Calculated properties

When LaNiBC [P4_1] is calculated with PBE, the lattice constant a is 3.947 Å and the lattice constant c is 14.86 Å. When NaHCl2 [Pnnm] (+1.5% uniaxial strain along [010]) is calculated with HSE06, the lattice constant a is 5.849 Å, the lattice constant b is 7.053 Å, the density is 1.823 g/cm³, the mean distance to the nearest neighbour is 1.875 Å, the shortest distance from Cl to its first shell of neighbours is 1.549 Å and the longest distance from Cl to its first shell of neighbours is 1.549 Å.